[r²SCAN] tetragonal SrAu2GaSn intermetallic in I-4m2, #119: average volume per atom = 23.5 Å³ per atom
[r²SCAN+rVV10] C11H12N4O3S in P-1: elastic modulus c11 = 21.4 GPa, elastic modulus c12 = 17.1 GPa, elastic modulus c13 = 16.0 GPa, elastic modulus c22 = 35.0 GPa, elastic modulus c23 = 17.7 GPa, elastic modulus c33 = 22.5 GPa
[r²SCAN] monoclinic Ti5NiSn2 intermetallic in Pm, #6: average volume per atom = 17.2 Å³ per atom
[r²SCAN+U] monoclinic Rb2GaNpBr6 (rubidium gallium neptunium bromide) in P2_1/c, #14: site-resolved magnetic moment (Np) = 3.77 Bohr magnetons
[r²SCAN] tetragonal Sc2RuGe (scandium ruthenium germanide) in P4/mmm, #123, 99Ru Mössbauer spectrum: chemical isomer shift of Ru relative to ruthenium metal = -0.13 mm/s, Ru quadrupole coupling constant = 0.49 mm/s, zz component of the Ru electric-field-gradient tensor in its principal axis system = 6.33 ×10²¹ V/m², electric field gradient asymmetry η at the ruthenium nucleus = 0.00
[r²SCAN] tetragonal YCoRh2C (yttrium cobalt rhodium carbide) in P4/mmm, #123: plasma frequency = 1.66 eV, root mean square (RMS) electron velocity on the Fermi surface = 2.08 ×10⁵ m/s, resistivity–mean free path product (ρλ) = 41.2 ×10⁻¹⁶ Ω m², lowest plasma frequency ωp = 1.54 eV, largest principal value of ωp = 1.72 eV, best-axis ρλ = 39.0 ×10⁻¹⁶ Ω m²
[r²SCAN] trigonal NaLi2YAs2 (sodium lithium yttrium arsenide) in P-3m1, #164: electron effective mass for density of states calculations = 1.4 m_0, effective density of states at the conduction band edge at room temperature = 3.9e+19 cm⁻³, gap to the next-higher conduction band = 1.86 eV, hole effective mass mp* = 0.31 m_0, mh* (DOS) = 0.57 m_0, effective density of states for holes at room temperature = 1.1e+19 cm⁻³
[r²SCAN+U shifted to the HSE06 gap] triclinic CsZnVP6O18 in P1, #1: optical absorption edge at 1 μm⁻¹ (direct transitions only) = 4.96 eV, calculated absorption edge offset above Eg = 1.49 eV, optical absorption edge at 10 μm⁻¹ (direct transitions only) = 8.05 eV, direct optical absorption coefficient α at λ = 589 nm = 0.00 per μm, ideal solar cell efficiency for a 0.5 μm thick absorber with direct absorption only = 0.2 %
[r²SCAN+rVV10] monoclinic RbK2TlCl4 (rubidium potassium thallium chloride) in P2/m, #10: electron effective mass for density of states calculations = 0.74 m_0, effective density of states at the conduction band edge at room temperature = 1.6e+19 cm⁻³, gap to the next-higher conduction band = 0.72 eV, hole effective mass mp* = 4.1 m_0, mh* (DOS) = 5.4 m_0, effective density of states for holes at room temperature = 3.1e+20 cm⁻³
[r²SCAN] Sr3Pd3Cu2 in Cmcm: zz component of the Cu electric-field-gradient tensor in its principal axis system = 1.99 ×10²¹ V/m², electric field gradient asymmetry η at the copper nucleus = 0.11, unsigned quadrupole coupling constant (QCC) of Cu = 10.6 MHz, Cu NQR frequency ν_NQR (highest line) = 5.31 MHz
[r²SCAN] Sc6Rh2Ga in Immm: optical reflectivity R at 450 nm = 48 %, optical reflectivity R at 550 nm = 53 %, optical reflectivity R at 633 nm = 55 %, optical reflectivity R at 650 nm = 55 %
[r²SCAN] orthorhombic La2AuGe3 (lanthanum gold germanide) in Imm2, #44: density of states at the Fermi level = 0.55 per eV per atom
[HSE06] MnRhO4 in P21/c: max abs(m) in Mn atomic spheres = 2.62 Bohr magnetons, max abs(m) in Rh atomic spheres = 0.50 Bohr magnetons, max abs(m) in O atomic spheres = 0.13 Bohr magnetons
[r²SCAN+U] monoclinic LiFeGe2O6 in C2/c, #15: electron effective mass for density of states calculations = 26 m_0, effective density of states at the conduction band edge at room temperature = 3.4e+21 cm⁻³, separation between the lowest conduction band and the next one of the same spin = 0.00 eV, hole effective mass mp* = 7.9 m_0, mh* (DOS) = 10 m_0, effective density of states for holes at room temperature = 8.5e+20 cm⁻³
[r²SCAN] monoclinic Ba2Ir2GaSn3 intermetallic in Cm, #8: density of states at the Fermi level = 0.57 per eV per atom
[HSE06] GeB3 in Imma: calculated direct gap Eg^dir = 2.36 eV, calculated SOC-corrected band gap = 2.35 eV